Computed values

Within r²SCAN, B4Fe4Ga in Immm is found to have a bulk modulus B0 of 227 GPa. Within r²SCAN, Bi2CNb2 in P-3m1 is found to have a volume per atom of 21.2 A^3/atom. Within r²SCAN, La2Pt2O5 in P42/m is found to have a high-frequency dielectric constant ε∞ (r2SCAN) of 6.58. Within r²SCAN+rVV10, AsCs3Ga2SiTe5 in P-1 is found to have a magnetic moment per atom of 0.00 Bohr magnetons per atom.